At the r2SCAN level, Bi3ScTi3O12 [Pc, monoclinic] shows an electron mass (along c) of 1.4 m_e and an electron mass (along b) of 3.2 m_e. According to r²SCAN+rVV10, Rb2LiNp2Se6 [C2/m] has an electron mass (along b) of 1.9 m_e and an electron mass (along a) of 3.1 m_e. According to r²SCAN+rVV10, KGdBeSe3 [Cmcm, orthorhombic] has an electron mass (along a) of 0.55 m_e, an electron mass (along b) of 1.0 m_e and an electron mass (along c) of 1.3 m_e. At the r²SCAN+rVV10 level, Cs3IF2 [Immm] shows an electron mass (along b) of 0.36 m_e, an electron mass (along a) of 0.41 m_e and an electron mass (along c) of 0.51 m_e. At the r²SCAN+U+rVV10 level, RbCrGe2Cl8 [P-3] shows an electron mass (in the ab plane) of 2.5 m_e and an electron mass (along c) of 36 m_e. At the r²SCAN+U+rVV10 level, AgCoCl3 [C2/c, monoclinic] shows an electron mass (at 16° from the normal to the bc plane) of 3.8 m_e, an electron mass (at 16° from c) of 18 m_e and an electron mass (along b) of 38 m_e. According to r²SCAN+U, LiCr(PO4)F [P-1] has an electron mass (along c) of 1.0 m_e and an electron mass (at 21° from the normal to the bc plane) of 22 m_e. According to r2SCAN, CsO2 [C2/m, monoclinic] has an electron mass (at 3° from the normal to the bc plane) of 1.5 m_e, an electron mass (along b) of 2.4 m_e and an electron mass (at 3° from c) of 3.0 m_e.